- a-HfO2 slab with 6.7 surface OH per nm², reaction Hf(NMe2)4 → HfC8H24N4(H)* (in which the surface's O-H bond parts, with what it took from the surface in brackets; Hf(NMe2)4 = tetrakis(dimethylamido)hafnium) at a full inhibitor layer of acetylacetone (enol) (bound by Hacac + OH* → C5H7O2* + H2O; 3.3 per nm²), less one molecule per cell,, supercell area 1.19 nm², p_gas = 10 Pa: transition-state theory on rev-vdW-DF2//r2SCAN+rVV10 (remark: not checked against measurements; from a constrained structure, not a true saddle; one patch of a glass that a learned potential made; the product can fall back, so it assumes a further step that takes 1 s; the top may be a constrained point on the way into the layer; with estimated vibrations) log10 of the net turnover frequency in s⁻¹ at 150 °C, neglecting competing reactions -17.4, log10 of the net turnover frequency in s⁻¹ at 250 °C, neglecting competing reactions -18.1, log10 of the net turnover frequency in s⁻¹ at 350 °C, neglecting competing reactions -18.5
- the reaction CH3C(CH3)N* + O* → CH3C(CH2)N* + OH* on Mo(321): harmonic transition-state theory on rev-vdW-DF2 (remark: this method missed its lab check on barriers) base-10 logarithm of the per-site forward rate constant in s⁻¹ at 200 °C and unit coverages 2.0, base-10 logarithm of the per-site forward rate constant in s⁻¹ at 300 °C and unit coverages 3.8, base-10 logarithm of the per-site forward rate constant in s⁻¹ at 400 °C and unit coverages 5.1, base-10 logarithm of the per-site reverse rate constant in s⁻¹ at 300 °C and unit coverages 3.9
- amorphous InGaZnO4 generated with a cooling rate of 270 K/ps, Ga atom (bonded to 4 O; 3.51 Å from the defect) at an O vacancy (charge +2; the missing O was bonded to 2 In and 2 Zn; nearest metals In at 2.2 Å, In at 2.4 Å, Zn at 2.7 Å, Zn at 2.9 Å and Zn at 3.1 Å): HSE06 on r2SCAN geometries (remark: such values missed their lab check; a learned potential made the glass; the sign means little, as η is near 1) C_Q (e²qQ/h) of ⁷¹Ga 13.0 MHz
- an isolated pair of neutral Mn and Y atoms, lowest electronic state found: scalar-relativistic r2SCAN HOMO energy at 1.2 Å -3.25 eV, HOMO energy at 1.3 Å -2.67 eV, HOMO energy at 1.4 Å -2.29 eV, HOMO energy at 1.5 Å -3.09 eV, HOMO energy at 1.6 Å -3.30 eV, HOMO energy at 1.8 Å -3.24 eV
- SiO2 on (001) silicon, Si atom (bonded to 3 Si at 2.35 to 2.40 Å; 0.0 Å from the defect's centre; 0.4 Å into the Si from the interface) at a Si dangling bond (backed by three Si, a model of the Pb1 centre) (charge -1; 0.4 Å into the Si from the interface) in a stack: HSE06 ΔSCF (remark: atoms' shifts narrowly missed their lab check; one small model of the interface; the frozen core made Si's shifts 12% too large in test molecules) Si 2p CLS vs. the average BE inside defect-free Si -1.51 eV
- second transition state in the aqueous cleavage of the In-As bond of In(OH)2(H2O)-AsH2 (a cluster model of InAs) by acid hydrolysis with H3O⁺, 3 further explicit waters, etchant at 1 mol/L, hydrolysis; at this point: In-As breaks: ωB97M-V/SMD//B3LYP-D4 Wiberg bond order between the central In and the leaving As 0.15, intrinsic atomic orbital (IAO) charge on the In center 1.59 e, IAO charge on the leaving As 0.16 e
- C2H4(a) → CH2CH(a) + H(a) on the Rh(111) facet: r2SCAN+rVV10//rev-vdW-DF2 (remark: the same calculation in rev-vdW-DF2 missed its lab check; the slab's lower magnetic state isn't used) forward barrier E_a,fwd, referenced to the adsorbed reactant 0.44 eV, E_TS relative to the gas-phase reactant -1.05 eV
- gas-phase dissociative electron attachment e⁻ + ZnEt(iBu) → ZnEt⁻ + iBu: B2GP-PLYP-D3(BJ)//ωB97X-D3(BJ) (remark: not checked against measurements) 0 K thermochemical threshold energy 2.16 eV